## W4Se2STe5 [Cm]
rev-vdW-DF2 results
CBM effective mass: 0.47 m_0

## triclinic MgIn₂SeSTe₂ [P1]
PBEsol results
CBM effective mass: 0.15 m_0

## trigonal Li₂TeCl₆ [P3̄1m], free-standing 2D crystal, 1 layer
r2SCAN+D3(BJ)-ATM results
CBM effective mass: 1.13 m_0

## monoclinic HfSn₂S₄Se₂ [C2/m], free-standing 2D crystal, 1 layer
rVV10 results
CBM effective mass: 0.60 m_0

## Y3GaSe4S2 [P1]
r2SCAN results
remark: doubtful
CBM effective mass: 0.79 m_0

## monoclinic Pb₆S₅Se [C2/m]
r2SCAN results
remark: doubtful
CBM effective mass: 0.17 m_0

## cubic RbKNaSb [F4̄3m]
TASK results
CBM effective mass: 0.23 m_0

## monoclinic Sc₂Te₃ [P2₁/m]
r2SCAN results
CBM effective mass: 0.64 m_0

## monoclinic In₂AlGa₅Te₄S₄ [Cm]
r2SCAN+D3(BJ) results
remark: doubtful: the gap is so narrow that the bands may be inverted
CBM effective mass: 0.24 m_0

## monoclinic Cs₂CaZn₂Se₄ [C2/m]
PBEsol results
CBM effective mass: 0.22 m_0

## monoclinic CdPSe₂S [C2/m]
LDA+SOC results
CBM effective mass: 0.21 m_0

## tetragonal NaCuC₂ [P4/mmm]
HLE17 results
CBM effective mass: 0.49 m_0

## monoclinic Ag₂Cr₂SiS₆ [C2/m]
r2SCAN+rVV10 results
remark: not the ground state
CBM effective mass: 0.52 m_0

## orthorhombic ScNbCo₂Sb₂ [Pmn2₁]
r2SCAN results
CBM effective mass: 1.42 m_0

## CsPbSe3 [P-1]
r2SCAN results
CBM effective mass: 0.45 m_0

## SnGe4S2Te3 [R3m]
LDA results
CBM effective mass: 0.31 m_0

## monoclinic Sn₂Si₅ [C2/m]
r2SCAN-L results
CBM effective mass: 0.33 m_0

## Na2CdSTe [P3m1]
WC results
CBM effective mass: 0.12 m_0

## monoclinic GaAlInN₃ [Cc]
r2SCAN results
CBM effective mass: 0.19 m_0

## tetragonal NaBaAgSnSe₄ [I4̄]
HSE06 results
CBM effective mass: 0.24 m_0

## K4CuAgSbBi [Cm]
PBEsol results
remark: doubtful: two programs disagree under PBEsol
CBM effective mass: 0.33 m_0

## KSnBr3 [Cmcm]
LDA results
CBM effective mass: 0.40 m_0

## monoclinic Cs₂Hg₂Br₂I₃Cl [Pm]
r2SCAN results
CBM effective mass: 0.64 m_0

## tetragonal Pb₂Ca₂SbBiS [I4mm]
PBEsol results
CBM effective mass: 0.22 m_0